Calculated properties

Within HSE, a Si dangling bond (backed by two Si and one O) near the interface of HfO2/SiO2 on Si(001) (0.6 Å into the Si from interface 1, the upper (001) face of Si against SiO2, total charge 0, reaction: Si-H + HCl → Si-Cl + H2) (remark: one path at one site in one model; the products have a lower arrangement; not checked against measurements) is found to have a ΔE of the final state (reference: passivated site alone at q = 0 and free HCl) of 0.29 eV.